Crystal & Space group & Case & Theory & Result \\
\hline
RuSrTeO$_{6}$ & P312, No. 149 & -1.6% [0001] uniaxial strain & LDA & magnetic moment 0.22 μB per atom \\
ErScO2 & R-3m & - & PBEsol & volume 16.2 Å³ per atom \\
PdNiAuSn & I-4m2 & - & PBEsol & lowest optical phonon at the zone centre (negative if imaginary) 115.2 cm⁻¹ \\
Zn9Al2Ga & P-1 & - & PBEsol & mean distance from Ga to its 12 nearest neighbours 2.783 Å \\